Calculated properties

an adlayer of SiH3 on Mo(321), 1.11 nm² cell; RPBE//rev-vdW-DF2; mean energy of formation per adsorbate from SiH4(g) and H2(g) at 0.9 per nm²: -1.89 eV; mean energy of formation per adsorbate from SiH4(g) and H2(g) at 2.7 per nm²: -1.90 eV; mean energy of formation per adsorbate from SiH4(g) and H2(g) at 7.2 per nm²: -1.33 eV; mean energy of formation per adsorbate from SiH4(g) and H2(g) at 8.1 per nm²: -1.13 eV; mean energy of formation per adsorbate from SiH4(g) and H2(g) at 10.8 per nm²: -0.46 eV
reaction Mg(SiH3)2(g) + e⁻ → Mg(SiH3)⁻(g) + SiH3(g); r2SCAN-D4//ωB97X-D3(BJ) (remark: not checked against measurements); thermochemical reaction threshold ΔE(0 K): 1.19 eV
ruthenium (0001) surface, bare before adsorption, with 11.9 × 10¹⁴ S atoms/cm² adsorbed, reaction S(g) → S(surface), A = 0.76 nm² per surface cell; RPBE//r2SCAN+rVV10 (remark: r2SCAN+rVV10 missed its lab check; a rebuilt layer, which a real surface needn't reach); coverage-averaged reaction energy, 0 → this coverage: -4.09 eV
SiCl4 adsorbed on aminated monoclinic HfO2(001), with 3.8 bridging NH2 and 3.8 bridging OH per nm², coverage 0.95 per nm², intact; RPA+rSE@PBEsol//r2SCAN+rVV10 (remark: not checked against measurements; the surface is metastable, as it has a lower form); E_slab+ads − E_slab − E_ads,free: -1.35 eV
beta-Si3N4 in P63/m, interstitial H next to interstitial H, in its lowest form at each charge; hybrid DFT (HSE06) (remark: the pair may not be bound; not checked against measurements); relaxation volume at charge +2, Fermi level at the top of the valence band: 4.7 Å3; relaxation volume in charge state +2 with the Fermi level at the conduction band minimum: 9.1 Å3; slope of defect formation energy vs. (001) biaxial tensile strain, charge state +2, Fermi level at VBM: -164 meV/%; slope of defect formation energy vs. tensile strain, uniaxial stress along [100], charge +2, Fermi level at the valence band edge: -47 meV/%
alpha-quartz silica in P3_221, N_O–H_i center, C1 geometry, q = 0; PBEsol at r2SCAN's lattice; d(H–N) at the defect: 1.028 Å; H···O distance from the defect H atom to the nearest acceptor it points toward: 2.345 Å
non-crystalline InGaZnO4, O atom (bonded to 1 In, 1 Ga and 2 Zn; to 2 In and 2 Zn without the defect; 3.71 Å from the defect) at an O vacancy holding one H (charge -1; as H on metal; the missing O was bonded to 2 In, 1 Ga and 1 Zn; nearest metals In at 2.1 Å, Ga at 2.1 Å, Zn at 2.2 Å, In at 2.3 Å and Zn at 3.3 Å); DFT (r2SCAN) (remark: such values missed their lab check; a learned potential made the glass; it may ionize in a larger cell; metals trap two of the electrons, and in HSE06 such forms are almost never as stable as charge +1); NQCC C_Q for ¹⁷O: -1.89 MHz; electric field gradient asymmetry parameter: 0.77
gallium antimonide in F-43m, Shockley partial with its Burgers vector at 30° to the dislocation line, Burgers vector 1/6⟨112⟩, line along ⟨110⟩, glide plane (111), core structure: glide set, with its core atoms paired along the line, dipole array with cores 21 Å apart; dielectric-dependent r2SCAN hybrid on r2SCAN geometries (remark: not checked against measurements); total energy per unit length of dislocation line, E_core + Eel + ESF, Ga/Sb core average: 0.326 eV/Å
perovskite (SrHfO3)_8 cell with N occupying 1 and F occupying 1 of the O positions, most stable of the configurations tested, unstressed, P1 space group; DFT-PBEsol (remark: not checked against measurements); computed E_gap: 3.60 eV
adsorbed TaF5 on the clean (001) surface of C54-TiSi2, non-dissociative adsorption, θ = 0.64 nm⁻²; rev-vdW-DF2 (remark: not checked against measurements; the thin slab distorts; counts from the monomer, though the vapour can be largely dimers; the surface is metastable, as it has a lower form; at best metastable, as a reacted form is lower in r2SCAN+rVV10); E_slab+ads − E_slab − E_ads,free: -2.36 eV
an isolated pair of neutral Ar and Zr atoms, lowest electronic state found, the interaction energy over the bare nuclei's repulsion; scalar-relativistic r2SCAN (remark: not checked against measurements); V(r)/[Z₁Z₂e²/(4πε₀r)] at a separation of 0.25 Å: 0.189; V(r)/[Z₁Z₂e²/(4πε₀r)] at a separation of 0.3 Å: 0.149; V(r)/[Z₁Z₂e²/(4πε₀r)] at a separation of 0.35 Å: 0.121; V(r)/[Z₁Z₂e²/(4πε₀r)] at a separation of 0.4 Å: 0.0982; V(r)/[Z₁Z₂e²/(4πε₀r)] at a separation of 0.45 Å: 0.0785; V(r)/[Z₁Z₂e²/(4πε₀r)] at a separation of 0.5 Å: 0.0638
tantalum nitride in P-62m; optB86b-vdW on r2SCAN geometries; formation enthalpy: -1.34 eV atom⁻¹; vs experimental value: TaN (phase not stated): formation enthalpy -58.2 kcal/mol (298 K)
HfO2/GaN(0001) stack, N atom (bonded to 1 H at 1.01 Å and 3 Ga at 1.95 to 1.98 Å; 1.1 Å into the GaN from the interface at the N face (000-1) of GaN) in a stack; HSE06 ΔSCF (remark: atoms' shifts narrowly missed their lab check; one small model of the interface); N 1s binding energy shift relative to the average inside the GaN layer: 0.74 eV
F substitutional at the Se site of freestanding single-layer 1T-PtSe2; hybrid DFT (HSE06) (remark: may be a broken-symmetry spin state; such sites, shapes and spins missed their lab check); μ_spin, net, at charge -1: 0.0 μ_B
surface-fluorinated α-Al2O3(0001) having 15.3 bridge-bonded F/nm² and then taking up 2.9 HF/nm², A = 1.37 nm² per surface cell; r2SCAN+rVV10 (remark: a rebuilt layer, which a real surface needn't reach); mean Bader charge before modification of surface Al bonded to 1 F of the added atoms: 2.60 e; mean Bader charge of surface Al bonded to 1 added F, after modification: 2.61 e; average length of intact back bonds to F and O before modification, for surface Al that bonds to 1 added F: 1.900 Å; bond distance averaged over the intact back bonds from surface Al carrying 1 added F to its F and O neighbors, after modification: 1.874 Å
alpha-quartz germanium dioxide, V_Ge center, charge state -2; DFT (r2SCAN) (remark: such values missed their lab check); initial-state ΔBE(O 1s) vs. defect-free crystal (single atom at r = 1.3 Å from defect center): 0.44 eV; initial-state ΔBE(O 1s) vs. defect-free crystal (single atom at r = 2.2 Å from defect center): -2.30 eV; initial-state ΔBE(O 1s) vs. defect-free crystal (single atom at r = 2.3 Å from defect center): 0.56 eV; initial-state ΔBE(O 1s) vs. defect-free crystal (single atom at r = 2.8 Å from defect center): -1.25 eV; initial-state ΔBE(Ge 2p) vs. defect-free crystal (single atom at r = 2.9 Å from defect center): -0.65 eV; initial-state ΔBE(O 1s) vs. defect-free crystal (single atom at r = 3.0 Å from defect center): -2.14 eV